Calculated properties

Q: What does DFT-LDA give for CsCl-type MnRh (remark: doubtful: the run may have ended in a false, metastable or unconverged electronic or spin state)?
A: The net magnetic moment is 0.00 μB/atom.

Q: What does GGA-PBEsol give for yttrium dialuminide [Fd3̄m]?
A: The formation energy is -0.55 eV/atom.
In the lab, YAl2 (Fd-3m) shows a formation enthalpy of -151 kJ/mol (298 K).